Sc9Ga3O2 (space group P-3m1, #164) by DFT (r2SCAN) → mass per unit volume 4.31 g cm⁻³, decomposition energy (negative if stable) 23 meV per atom, cohesive energy per atom 4.87 eV per atom, density of states at the Fermi level 0.51 per eV per atom
Ag2InGaS4 (space group I-4) by r²SCAN+rVV10 → magnetic moment 0.00 μB per atom